Computed values

WRb₂Br₂I₄ (I4/mmm) was studied in HSE06 (remark: doubtful: a missing or small moment may come from starting with too little spin, or none), where its theoretical E_g^dir equals 0.475 eV.